formula & space group & theory & density [g/cc] & energy relative to competing phases [meV/atom] & crystal binding energy relative to isolated atoms [eV per atom] \\
\hline
GaHg$_{2}$AgS$_{4}$ & Pmn2$_{1}$ & r2SCAN+rVV10 & 6.28 & 23 & 2.91 \\